DFT results

Formula & Space group & Case & Theory & Result \\
\hline
H4 La1 Y1 & P4/mmm & m/n superlattice, m = 1, n = 1 & DFT-r2SCAN & mass density 4.798 g/cm3; average nearest-neighbor distance ⟨d$_{NN}$⟩ 2.304 Å; cell parameter a 3.817 Å; unit cell dimension c 5.509 Å; average bond length from La to its 8 closest atoms 2.433 Å; average bond length from Y to its 8 closest atoms 2.278 Å \\
As2 Bi1 Cd2 Sb1 Sn2 & C2 & - & DFT (LDA) & calculated band-gap energy 0.00 eV \\